An ordered monolayer of the carboxylic acid C13H23F3O2 (R-COOH → RCOO* + H*, R = 12,12,12-trifluorododecyl, H* on a surface anion) on clean monoclinic HfO2(001) was studied in BEEF-vdW on rev-vdW-DF2 geometries (remark: this kind of calculation missed its lab check; at one density or more, includes a rearrangement of the surface), where its packing density with the lowest energy per molecule (out of 2.53 and 3.79) equals 2.53 molecules/nm².

Ta-site Ca in ferroelectric LiTaO3 [R3c, no. 161] was studied in r2SCAN (remark: this charge state isn't settled), where its Bader charge of the Ca atom (defect charge +3) equals 1.62 e.

An O atom (bonded to 1 In and 3 Ga; 3.91 Å from the defect) at interstitial H (charge -1; as H on metal; nearest metals In at 1.9 Å, In at 2.0 Å, In at 2.7 Å, In at 2.9 Å and In at 3.5 Å) in amorphous In-Ga-Zn oxide (In:Ga:Zn = 4:1:1) was studied in HSE06 on r2SCAN geometries (remark: such values missed their lab check; a learned potential made the glass; usually not the lowest form at this charge), where its quadrupole coupling C_Q of ¹⁷O equals -3.51 MHz.

a Ge dangling bond (backed by three Ge) near the interface of HfO2 on Ge(001) (0.7 Å into the Ge from interface 2, the lower (001) face of Ge against HfO2, total charge 0, reaction: Ge-H + HF → Ge-F + H2) was studied in r2SCAN (remark: one path at one site in one model; an end point may not be fully relaxed; not checked against measurements), where its energy of the final state relative to the neutral passivated site alone and HF in the gas equals -0.53 eV and its reaction energy from separated reactants to separated products equals -0.56 eV.

Within DD-RSH-CAM, Bi on Ca's site in CaF2 [Fm-3m] (remark: spin-orbit coupling matters here, and is left out; the carriers may be the host's own; a charge may not be stable; the host's gap may be too wide) is found to have a transition level above valence band (+3/+1) of 3.80 eV and a transition level below conduction band (+3/+1) of 9.54 eV.

Within HSE06 + one-dimensional multiphonon theory, a pair made of H at an interstitial site and N-site O in beta-Si3N4 (on the N site with 3 Si neighbours at a mean 1.73 Å, net spin 0 μB at charge +2 and 1 μB at charge +1) (remark: one charge is never the lowest (negative U); the pair isn't bound at some charges; the carrier changes its orbital on the way; from an extrapolated curve; near or past the s-wave limit, so it only shows fast capture; such values missed their lab check badly, and real capture can be far faster) is found to have a direct multiphonon capture cross-section at 300 K (electron capture at charge +2) of 8.3e-14 cm², a direct multiphonon capture cross-section at 150 K (electron capture at charge +2) of 1.8e-13 cm², a direct multiphonon capture cross-section at 450 K (electron capture at charge +2) of 5.1e-14 cm², a direct multiphonon capture coefficient at 300 K (electron capture at charge +2) of 1.1e-06 cm³/s and an activation energy of the capture cross-section near 300 K (electron capture at charge +2) of -0.03 eV.

AlSb [F-43m, no. 216] (in tension along [110], other stresses relaxed) was studied in r2SCAN (remark: on a k-mesh that may miss the band edges), where its calculated band gap (at 12.5% tensile strain) equals 0.36 eV, its calculated band gap (at 15% tensile strain) equals 0.22 eV, its calculated band gap (at 17.5% tensile strain) equals 0.09 eV, its calculated band gap (at 20% tensile strain) equals 0.00 eV, its calculated band gap (at 22.5% tensile strain) equals 0.00 eV and its calculated band gap (at 25% tensile strain) equals 0.00 eV.

Within r2SCAN, an O atom (bonded to 1 In, 1 Ga and 2 Zn; 3.50 Å from the defect) at an O vacancy holding one H (charge +1; as H on metal; the missing O was bonded to 2 In, 1 Ga and 1 Zn; nearest metals In at 2.0 Å, Zn at 2.1 Å, In at 2.4 Å, Ga at 3.0 Å and Ga at 3.3 Å) in amorphous 1:3:2 indium-gallium-zinc oxide (remark: such values missed their lab check; a learned potential made the glass) is found to have a quadrupole coupling C_Q of ¹⁷O of -2.60 MHz and a field-gradient asymmetry η of 0.52.

Within r2SCAN, an excess sulfur atom in a-Ta2N (in one cell, at the highest saddle of the easiest endless path, with nearby atoms Ta 2.23, Ta 2.26, Ta 2.30, Ta 2.53, Ta 2.68 Å away, without zero-point energy) (remark: not checked against measurements; a most stable site has a host atom moved to another place, and a lower one may have been missed; for H in metallic glasses such barriers are mostly above the measured ones; a learned potential made the glass) is found to have an activation energy of diffusion of 4.75 eV.

Within r2SCAN+rVV10 on rev-vdW-DF2 geometries, an ordered monolayer of the phosphonic acid C6H7O3P (R-PO(OH)2 → RPO3* + H2, R = phenyl) on clean Ir(111) (5.24 molecules per nm², 2 per cell) (remark: this kind of calculation missed its lab check; such changes were mostly too negative) is found to have a change in work function on coating of -2.09 eV.

Within r2SCAN, a Ga vacancy near the interface of SiO2 on the polar faces of GaN (3.3 Å into the GaN from interface 1, the Ga face, (0001), of GaN against SiO2, at a site bonded to 4 N, Fermi level at the VBM of GaN, against α-Ga) (remark: one site in one model; a broken-symmetry spin state; not checked against measurements) is found to have a formation energy (charge +1) of 7.15 eV.

Within rev-vdW-DF2, the band of the C-O stretch of CO bonded to Mo (the lower in wavenumber of 2 such; 4 modes per cell) at the reacting site after the step Mo(CO)6 → Mo(CO)5* + CO* on clean Cu(111) (0.9 nm² cell) (remark: such values missed their lab check in r2SCAN+rVV10; the product may have lower forms) is found to have a harmonic wavenumber (intensity-weighted mean) of 1974 cm-1.

Within PBE0-D3(BJ)/SMD//B3LYP-D4, the cleavage of the Ti–O bond by aqueous OH⁻ in the Ti(OH)3-OTi(OH)3 cluster model of TiO2 (4 further explicit waters, etchant at 1 mol/L, hydrolysis) (remark: this method missed its lab check; includes the metal's uptake of water; the metal may hold too few waters; forms with a further bridge, which can be much lower, were left out) is found to have a Gibbs energy of the reactant complex relative to the separated reactants (25 °C) of -50.6 kJ/mol, a Gibbs energy of the transition state relative to the separated reactants (Ti-O breaks, 25 °C) of -6.5 kJ/mol and a Gibbs energy of the product complex relative to the separated reactants (25 °C) of -14.6 kJ/mol.

Within PBE0-D3(BJ)/SMD//B3LYP-D4, the aqueous-phase reaction of HF, aided by H3O⁺, with the silicon nitride model compound SiF3-NHSi(NH2)3 to break the Si–N bond (3 further explicit waters, etchant at 1 mol/L, its parts already together, associative path) (remark: this method missed its lab check; in ωB97M-V/SMD it lies below a neighboring minimum, so is no barrier from that side) is found to have a Gibbs energy of the fourth transition state relative to the separated reactants (H transfer, 25 °C) of -84.6 kJ/mol.

Sb6 cluster adsorbed on clean InP(110) (lowest flat-lying form) was studied in r2SCAN+rVV10, where its shortest Sb-Sb distance within the cluster equals 2.84 Å, its shortest distance to a surface P atom equals 2.53 Å, its net Bader charge on the cluster equals 0.28 e, its net Hirshfeld spin moment on the cluster equals 0.0 μB and its adhesion energy against the free cluster frozen in this shape (positive if bound) equals 7.61 eV.

An O atom (bonded to 1 In and 3 Zn; 3.32 Å from the defect) at an O vacancy with one H 3.4 Å away (charge -1; as H on metal; the missing O was bonded to 3 In and 1 Zn; the metals nearest to the vacant site are In at 1.7 Å, Zn at 2.0 Å, Zn at 2.2 Å, Zn at 2.7 Å and Zn at 3.0 Å) in amorphous In-Zn oxide (In:Zn = 1:3) was studied in LAK on r2SCAN geometries (remark: such values missed their lab check; a learned potential made the glass; it may ionize in a larger cell; metals trap two of the electrons, and in HSE06 such forms are almost never as stable as charge +1), where its quadrupole coupling C_Q of ¹⁷O equals 2.86 MHz.